Computed values

solid Sn(S2CNEt2)4, molecular crystal, space group C2/c, 2 formula units per primitive cell / r²SCAN+rVV10//rev-vdW-DF2 (remark: the same calculation in rev-vdW-DF2 missed its lab check on differences between like compounds; melting and decomposition are ignored) / log10 VP (Pa, 25 °C): -22.4 / log10 VP (Pa, 325 °C): -0.1 / log10 VP (Pa, 375 °C): 1.6 / log10 VP (Pa, 425 °C): 3.0 / T_sub(P_vap = 1 Torr): 666 K
PtAl2 [Fm-3m, No. 225], free-standing (110) slab, 1.88 nm thick,, 9 atomic layers, 300 K, current along [1-10] / RPBE on rescaled r²SCAN geometries (remark: not checked against measurements) / ballistic conductance per unit width G/W: 15.6 G₀/nm / ballistic conductance per unit cross-sectional area: 0.635 ×10¹⁵ S/m² / bulk-normalized ballistic conductance per area: 0.734 / (σ/τ)/(σ/τ)_bulk at equal constant τ: 0.566
calcium- and hafnium-codoped wurtzite GaN, with 8.33% and 8.33% of cation sites occupied, respectively, (0001) film at -2% biaxial strain, one quasi-random Ga40Ca4Hf4N48 cell, lowest unconstrained path found for polarization reversal in 48 formula units / r²SCAN+rVV10 (remark: not checked against measurements) / energy barrier for polarization reversal: 110.2 meV per formula unit
the aqueous equilibrium [Hf(OH)4(H2O)2] + C4H4O4 + H2O ⇌ [Hf(C4H2O4)(OH)2(H2O)5], ligand, in any protonation state: maleate / r²SCAN-D4/SMD//B3LYP-D4 with 12 explicit outer waters (remark: not checked against measurements, and ωB97M-V/SMD's mean absolute error on binding constants is 2.5 log units) / decadic logarithm of Keq at 25 °C: 8.2
reaction NiCp(NO)* → Ni(NO)* + (Cp)* on Al-terminated Ni2Al3(10-11) / harmonic transition-state theory on r²SCAN+rVV10//rev-vdW-DF2 (remark: the same calculation in rev-vdW-DF2 missed its lab check on barriers; it probably has a faster way to split; no saddle, and the path may rise further) / log10 of the rate constant of the forward reaction in s⁻¹ at 200 °C: 8.6 / log10 of the rate constant of the forward reaction in s⁻¹ at 300 °C: 9.4 / log10 of the rate constant of the forward reaction in s⁻¹ at 400 °C: 10.0 / base-10 logarithm of the reactive sticking coefficient at 300 °C: 0.0
amorphous In-Zn oxide (In:Zn = 2:1), In atom (with a share of the trapped electrons; neighbours O at 2.10, 2.10 and 2.34 Å; H at 2.39 Å; nearest metal In at 2.78 Å; 1.41 Å from the defect) at an O vacancy holding one H (charge -1; as H on metal; the missing O was bonded to 2 In and 1 Zn; nearest metals In at 1.4 Å, In at 2.0 Å, Zn at 3.1 Å, Zn at 3.2 Å and In at 3.7 Å) / DFT-r2SCAN (remark: a learned potential made the glass; metals trap two of the electrons, and in HSE06 such forms are almost never as stable as charge +1; includes a lasting rearrangement of the glass) / increase in s-electron count within the atomic sphere relative to the same atom without the defect: 0.14
the gas-phase protolysis Pt(CH3)CpI2 + HI → PtCpI3 + CH4 / transition-state theory with Eckart tunneling on r²SCAN-D4//ωB97X-D3(BJ) (remark: the same calculation in ωB97M-V missed its lab check on rates) / decadic logarithm of the reaction rate constant in cm³ per molecule per second at 100 °C in the high-pressure limit: -31.4 / decadic logarithm of the reaction rate constant in cm³ per molecule per second at 200 °C in the high-pressure limit: -27.7 / decadic logarithm of the reaction rate constant in cm³ per molecule per second at 300 °C in the high-pressure limit: -25.2 / decadic logarithm of the reaction rate constant in cm³ per molecule per second at 400 °C in the high-pressure limit: -23.5
AlAs (F-43m) with Be on 1.56% of the Al sites (3.4×10²⁰ cm⁻³), periodic array of neutral dopants, at the undoped r2SCAN lattice, no spin-orbit coupling / TASK on r²SCAN geometries (remark: the same calculation in HSE06 missed its lab check) / hole optical effective mass: 0.553 m₀ / intraband plasma frequency: 0.923 eV